PBEsol run on α-quartz SiO2 finished: ΔE (vs. I41/amd phase) = -17.97 meV/atom